LiTl2AsF6 [Fm-3m] by r2SCAN -> volume 14.7 Å³ per atom
Cu3(SeO3)2I2 [C2/m] by r2SCAN+rVV10 -> volume 18.6 Å³ per atom
orthorhombic Ca2AgUS5 [#36] by r2SCAN -> volume 23.9 Å³ per atom
tetragonal CaMg4In2 [#136] by r2SCAN -> volume 25.1 Å³ per atom
monoclinic Sn4GeSe6 [#9] by r2SCAN+rVV10 -> volume 30.5 Å³ per atom
monoclinic Li3MnFeO6 [#5] by r2SCAN+U -> volume 9.0 Å³ per atom
monoclinic C2Br2F4 [#14] by r2SCAN+rVV10 -> volume 17.2 Å³ per atom
rhombohedral NbMo2Se4S2 [#160] by r2SCAN+rVV10 -> volume 20.3 Å³ per atom
tetragonal SrAu6Sn2 [#123] by r2SCAN -> volume 22.1 Å³ per atom
monoclinic La3Ga2 [#15] by r2SCAN -> volume 28.2 Å³ per atom
rhombohedral Na4CeY3Se8 [#166] by r2SCAN+rVV10 -> volume 25.7 Å³ per atom
Ta4Fe3 [I4/mmm] by r2SCAN -> volume 15.2 Å³ per atom
orthorhombic PaBr3Cl [#63] by r2SCAN+rVV10 -> volume 34.1 Å³ per atom
LaH2Br [R-3m] by r2SCAN+rVV10 -> volume 18.6 Å³ per atom
monoclinic C14H17NO3S [#4] by r2SCAN+rVV10 -> volume 8.9 Å³ per atom
triclinic C26H24CoF2N8O10 [#2] by r2SCAN+rVV10 -> volume 9.2 Å³ per atom